DFT results

We ran r2SCAN on the (101) surface of BaBiO₂Cl [Cmcm] (outermost layer O, subsurface BaBiCl, from the bulk band edges) and found that its electron affinity is 1.4 eV. When the (100) surface of BaP₂O₆ [P2₁/c] (outermost layer O, subsurface O and Ba, from the bulk band edges) is calculated with r2SCAN, the electron affinity is 0.9 eV.